DFT results

Within r2SCAN+rVV10, a surface O atom (bonded to H and Ti, and to In of the adsorbate; donating an H bond to O; 0.1 Å below the adsorbate-free surface's top heavy atom) beside intact adsorbed InMe3 on hydroxylated anatase TiO2(001) at a terminal OH coverage of 4.7 nm⁻² (adsorbed at a surface density of 0.78 × 10¹⁴ per cm²) (remark: the real surface's full reconstruction is left out) is found to have a bond length O-H of 1.01 Å, a bond length O-Ti of 1.81 Å, a bond length O-In (to the adsorbate) of 2.35 Å and a hydrogen-bond length from H to its acceptor (donated to O) of 1.51 Å.
One impact of a neutral 25 eV Ar atom on Si(111) surface terminated by one H per top-layer Si, after replacement of 7.8 per nm² of the H by F (normal-incidence trajectory, lateral offset 1.72 Å from F (1.6 Å above top) and 1.72 Å from Si (at top), T = 0 K, depths from the top host atom (positive into the slab)) was studied in r2SCAN molecular dynamics (remark: the slab is thin for this impact; one trajectory, not a mean), where its depth of the projectile (at 39.3 fs) equals -0.63 Å, its depth of the projectile (at 45.3 fs) equals -0.45 Å, its depth of the projectile (at 109.6 fs) equals -1.46 Å, its depth of the projectile (at 157.6 fs) equals -2.55 Å, its depth of the projectile (at 205.6 fs) equals -3.67 Å and its depth of the projectile (at 253.6 fs) equals -4.83 Å.
An O atom (bonded to 4 Zn at 1.87 to 2.07 Å) in amorphous Ga-Zn oxide (Ga:Zn = 1:5) (defect-free, quenched sample 4) was studied in LAK on r2SCAN geometries (remark: such values missed their lab check; a learned potential made the glass), where its quadrupole coupling C_Q of ¹⁷O equals -2.17 MHz.
an O vacancy with added N near the interface of amorphous Al2O3 on bixbyite In2O3(001) (1.2 Å into the amorphous Al2O3 from interface 1) was studied in HSE06 (remark: one site in one model; includes a wider rearrangement of the stack; this method missed its lab check), where its transition level above valence band of bixbyite In2O3 (+4/+2) equals 1.86 eV.